compound & space group & case & method & result \\
\hline
Cs$_2$MoOF$_5$ & - & (100)-oriented slab, approx. thickness: 10 Å, orientation: {110} (parent cubic basis) & vdW-DF-cx & maximum local spin moment 0.809 μB \\
Ca$_2$LaGa$_6$ & P6/mmm, hexagonal & - & DFT (r2SCAN) & formation enthalpy -0.66 eV/atom \\